Crystal	System	Method	Remark	¹⁷O quadrupole coupling C_Q (eQV_zz/h) [MHz]
a-InGaZnO (In:Ga:Zn = 3:1:1)	O atom (bonded to 2 In and 1 Ga; 3.26 Å from the defect) at an O vacancy with one H 3.9 Å away (charge -1; as H on metal; the missing O was bonded to 2 In and 1 Zn; the metals nearest to the vacant site are Ga at 1.1 Å, Zn at 1.8 Å, Zn at 2.0 Å, In at 3.3 Å and Zn at 3.4 Å)	HSE06 on r²SCAN geometries	such values missed their lab check; a learned potential made the glass; it may ionize in a larger cell; metals trap two of the electrons, and in HSE06 such forms are almost never as stable as charge +1	-3.82